| compound | space group | system | method | remark | result |
|---|---|---|---|---|---|
| Si4 Ta1 Ti1(100) surface | C2/m, #12 | thickness t = 20.4 Å | DFT (r2SCAN) | - | surface energy γ 1.60 J/m² |
| Ca3AsPO8 | R3m | - | DFT (PBEsol) | - | calculated bandgap 4.37 eV |
| CdI2-type MgI2 | - | two-dimensional crystal, 4L | r²SCAN+D3(BJ) | - | E_vac − E_CBM 2.48 eV |
| Cd6ZnHgSe8 | P1 | - | revTPSS | doubtful: it includes the strain energy of another functional's geometry | enthalpy of mixing ΔH_mix from the Pc end members Cd3ZnSe4 and Cd3HgSe4 -0.466 meV/atom |
| L21 TiAlRu2 | - | iron-on-ruthenium substitution (Fe(Ru)), 1 out of 16 | DFT (PBEsol) | doubtful | spin polarization near EF -13.12 % |
| Au3 La1(0001) surface | P6_3/mmc, #194 | thickness t = 9.4 Å | DFT (PBEsol) | - | surface energy γ 1.12 J/m² |
| rocksalt CsCl(001) surface | - | thickness t = 3.5 Å | r²SCAN+D3(BJ) | - | E_vac − E_CBM 0.71 eV |
| I1 La1 O1 | P4/nmm, #129 | two-dimensional crystal, layer number N = 1 | HSE06@PBE | - | ionization energy 7.20 eV |
| MnP-type PtSi | - | tin-on-silicon substitution (Sn(Si)), 12.5% Sn doping | DFT (r2SCAN) | - | electronic density of states near the Fermi level (within about 0.4 eV) 0.234 states/eV per atom |
| C4 Si3 Ti1(11-20) surface | P3m1, #156 | thickness t = 6.3 Å | DFT (PBE) | - | E_vac − E_CBM 3.81 eV |
| PbI2 | P42/mnm | (001) surface, 9.5 Å film | DFT (PBE) | doubtful: it includes the strain energy of another functional's geometry | surface energy γ 0.10 J/m² |
| Al2 O3 | - | (0001)-oriented film, ≈13-Å-thick layer | DFT (PBEsol) | - | unit-cell parameter a 4.775 Å; mean distance to the closest neighbouring atom 1.817 Å; out-of-plane distance between the outermost atoms 11.05 Å |